DFT results

When 2H-tungsten telluride (P63/mmc, #194) (-1.5% axial strain in the [11-20] direction) is calculated with r²SCAN+rVV10, the avg. transverse strain εT is 0.293 %.
When In3As2Sb (P-3m1, #164) (+1.2% axial strain in the [0001] direction) is calculated with r2SCAN, the avg. transverse strain εT is -0.358 %.
When Ti2Ag (I4/mmm, #139) (-2.25% axial strain in the [001] direction) is calculated with r2SCAN, the avg. transverse strain εT is 0.969 %.
We ran HSE06 on CuInTe2 (I-42d) (-2.25% uniaxial strain along [001]) and found that its avg. transverse strain εT is 0.858 %.
We ran r2SCAN on LaCuO3 (R-3c, #167) (-1% axial strain in the [0001] direction) and found that its avg. transverse strain εT is 0.326 %.
We ran r2SCAN on V5S4 (I4/m) (+0.5% uniaxial strain along [001]) and found that its avg. transverse strain εT is -0.098 %.
We ran HSE06 on Nb2Co2SiGe (P-4m2) (+2.4% uniaxial strain along [001]) and found that its avg. transverse strain εT is -0.606 %.
When L10 TiIr (+1.6% axial strain in the [110] direction) is calculated with r2SCAN, the avg. transverse strain εT is -0.570 %.
When 4H-tin(IV) sulfide (P63mc, #186) (+1% axial strain in the [11-20] direction) is calculated with HSE06+D3, the avg. transverse strain εT is -0.238 %.
When Pb7Se3Te4 (R-3m, #166) (+0.8% axial strain in the [0001] direction) is calculated with r2SCAN, the avg. transverse strain εT is -0.269 %.
We ran r2SCAN on Sr2CuO2Cl2 (strontium copper oxychloride) (I4/mmm, #139) (+1% axial strain in the [110] direction) and found that its avg. transverse strain εT is -0.298 %.
We ran r2SCAN on Ti3Pd2PtIn3 (P-62m, #189) (+1.2% axial strain in the [0001] direction) and found that its avg. transverse strain εT is -0.330 %.